Task: estimate the HSE result for the (010) surface of ordered Ga1.5Al0.5NAs in Cm (7.1 Å film) (remark: doubtful: it includes the strain energy of another functional's geometry).
Answer: surface energy γ 0.0 J m⁻²

Task: estimate the N12 result for the (100) surface of SnCd3Se4 in I-42m (6.2 Å film) (remark: doubtful: it includes the strain energy of another functional's geometry).
Answer: surface energy γ 0.4 J m⁻²

Q: What does r²SCAN give for the (101) surface of Ga4V2Ca in I4/mmm (12.1 Å film)?
A: The surface energy γ is 1.5 J m⁻².

Q: What does r²SCAN give for the (100) surface of EuAu2Ge2 in I4/mmm (6.6 Å film) (remark: doubtful: it includes the strain energy of another functional's geometry)?
A: The surface energy γ is 0.9 J m⁻².

Q: What does GGA-PBEsol give for the (010) surface of Zn5Sc6Si in Cmmm (21.0 Å film)?
A: The surface energy γ is 1.5 J m⁻².

Q: What does LDA+U give for the (100) surface of Eu2CN2Cl2 in C2/m (9.4 Å film) (remark: doubtful: it includes the strain energy of another functional's geometry)?
A: The surface energy γ is 0.9 J m⁻².

Q: What does PET-OMat-S (machine-learned potential) give for the (11-20) surface of CoIr3Ru3 in R3m (5.3 Å film)?
A: The surface energy γ is 2.8 J m⁻².

Q: What does HISS give for the (010) surface of WYO4 in C2/c (16.4 Å film) (remark: doubtful: it includes the strain energy of another functional's geometry)?
A: The surface energy γ is 0.5 J m⁻².

Task: estimate the WC result for the (100) surface of AgF3 (silver trifluoride) in Pnma (8.6 Å film) (remark: doubtful: it includes the strain energy of another functional's geometry).
Answer: surface energy γ 0.4 J m⁻²

Q: What does r²SCAN give for the (100) surface of Co4MgGe6 in I-42m (9.1 Å film)?
A: The surface energy γ is 1.7 J m⁻².

Task: estimate the GGA-PBEsol result for the (010) surface of Al3ZnSr2 in Cm (9.4 Å film).
Answer: surface energy γ 1.0 J m⁻²

Q: What does GGA-PBEsol give for the (110) surface of Y3CTe in Cmcm (14.6 Å film)?
A: The surface energy γ is 1.3 J m⁻².

Task: estimate the HISS result for the (11-20) surface of ordered Ga0.6Al0.4P0.8Sb0.2 in R3m (3.9 Å film) (remark: doubtful: it includes the strain energy of another functional's geometry).
Answer: surface energy γ 0.6 J m⁻²

Q: What does r²SCAN give for the (010) surface of CoSc2SiGe in C2/m (7.9 Å film)?
A: The surface energy γ is 2.1 J m⁻².

Task: estimate the HSE result for the (11-20) surface of ZnIr3 in P-6m2 (8.2 Å film) (remark: doubtful: it includes the strain energy of another functional's geometry).
Answer: surface energy γ 2.6 J m⁻²

Q: What does HISS+SOC give for the (010) surface of InSn3Bi in P21/m (6.0 Å film) (remark: doubtful: it includes the strain energy of another functional's geometry)?
A: The surface energy γ is 0.3 J m⁻².

Task: estimate the HSE result for the (001) surface of BaSiF6 in Fm-3m (12.8 Å film).
Answer: surface energy γ 0.3 J m⁻²

Q: What does HSE give for the (001) surface of TiK2Br4I2 in C2/m (6.2 Å film)?
A: The surface energy γ is 0.0 J m⁻².

Task: estimate the HSE12s result for the (001) surface of ordered Ba0.75Sr0.25 in Cmcm (10.3 Å film) (remark: doubtful: it includes the strain energy of another functional's geometry).
Answer: surface energy γ 0.3 J m⁻²

Q: What does HSE give for the (010) surface of ordered CdS0.5Te0.5 in Pmc21 (7.5 Å film)?
A: The surface energy γ is 0.2 J m⁻².

Task: estimate the HSE result for the (110) surface of L21 SnNi2Nb (10.8 Å film) (remark: doubtful: it includes the strain energy of another functional's geometry).
Answer: surface energy γ 1.7 J m⁻²

Task: estimate the r2SCAN-L result for the (0001) surface of CoNi2 in P-3m1 (6.0 Å film) (remark: doubtful: it includes the strain energy of another functional's geometry).
Answer: surface energy γ 1.8 J m⁻²

Task: estimate the SCAN+rVV10 result for the (11-20) surface of ordered Cd0.4Hg0.6S0.4Te0.6 in R3m (8.8 Å film) (remark: doubtful: it includes the strain energy of another functional's geometry).
Answer: surface energy γ 0.2 J m⁻²

Q: What does HSE12 give for the (110) surface of HgCu2GeSe2Te2 in Fmm2 (11.9 Å film) (remark: doubtful: it includes the strain energy of another functional's geometry)?
A: The surface energy γ is 0.5 J m⁻².